orthorhombic KBi2CuS4 [Cmc21], Pb at the Bi position, on the 4a site, fractional coordinates 0, 0.35, 0.21 | r2SCAN with HSE06 band edges (remark: further charges may be stable) | number of unpaired spins in charge state 0: 1 | number of unpaired spins in charge state -1: 0.00